Computed values

orthorhombic Rb₂AuSb (Cmcm, #63) by DFT-PBE → formation energy -0.50 eV per atom
tetragonal CaBe(CO₃)₂ (I-42d, #122) by DFT-r2SCAN → formation energy -2.12 eV per atom
rhombohedral CsLi₂MnO₄ (R3m, #160) by r²SCAN+U → formation energy -1.88 eV per atom
rhombohedral Sr₂Ag₃Bi₃S₈ (R-3m, #166) by DFT-r2SCAN → formation energy -0.82 eV per atom
tetragonal BiF₅ (I4/m, #87) by DFT-r2SCAN → formation energy -1.94 eV per atom
SrBeNBr (Cmce) by DFT-r2SCAN → formation energy -1.67 eV per atom
NaPt2P (P4/nmm) by DFT-r2SCAN → formation energy -0.47 eV per atom
monoclinic LaB₃O₆ (C2/c, #15), non-spin-polarized by r²SCAN+rVV10 → formation energy -3.02 eV per atom
tetragonal Th₂Re₂O₁₁ (I4/mmm, #139) by DFT-r2SCAN → formation energy -2.45 eV per atom
orthorhombic LiVO(PO₄) (Pnma, #62) by DFT-r2SCAN → formation energy -2.58 eV per atom
orthorhombic La₂ZrSeS₄ (Pbam, #55) by r²SCAN+rVV10 → formation energy -2.22 eV per atom
monoclinic V₂TcO₅ (C2/c, #15) by r²SCAN+U → formation energy -2.23 eV per atom